First-principles data

Task: estimate the r2SCAN result for a Pd contact to ZnS(001).
Answer: interface energy E_int 0.805 J m-2

Task: estimate the r2SCAN result for an Er contact to BAs(001).
Answer: interface energy E_int -1.57 J m-2

Q: What does r2SCAN give for a Nb contact to Ga2AsSb(001)?
A: The interface energy E_int is 0.314 J m-2.

Q: What does r2SCAN give for a La contact to SiGe(110)?
A: The interface energy E_int is -2.75 J m-2.